Task: estimate the r2SCAN+rVV10 result for amorphous AlCaSiOxNy (Al:Ca:Si = 54:30:16, O:N = 62:38) (remark: a learned potential made the glass).
Answer: harmonic specific heat at 100 K 0.249 J/(g K), harmonic specific heat at 150 K 0.411 J/(g K), harmonic specific heat at 200 K 0.547 J/(g K), harmonic specific heat at 250 K 0.656 J/(g K), harmonic specific heat at room temperature 0.743 J/(g K) and harmonic specific heat at 400 K 0.862 J/(g K)

Q: What does r2SCAN+rVV10 give for amorphous Si0.62B0.21Zr0.17O1.895 (remark: a learned potential made the glass)?
A: The electronic contribution to the dielectric constant is 2.44 and the static dielectric constant is 5.26.